- La2Ti2O7 (Cmc21), (010) surface: band alignment in G0W0 (on r2SCAN's bands) G₀W₀ ionization energy (IE) of the lowest-energy facet 7.67 eV, EA (G0W0) 2.98 eV
- TlNbOI₄ (C2, monoclinic), (100) facet: band alignment in G0W0 (on r2SCAN's bands) G₀W₀ ionization energy (IE) of the lowest-energy facet 6.83 eV, EA (G0W0) 5.49 eV
- MgCd2Te3 (Cc), (010) surface: band alignment in G0W0 (on r2SCAN's bands) G₀W₀ ionization energy (IE) of the lowest-energy facet 6.64 eV, EA (G0W0) 4.11 eV
- molybdenum sulfoselenide (P-3m1, trigonal), (0001) facet: band alignment in G0W0 (on r2SCAN's bands) (remark: about 0.7 eV less on a face of like energy) G₀W₀ ionization energy (IE) of the lowest-energy facet 6.05 eV, EA (G0W0) 4.84 eV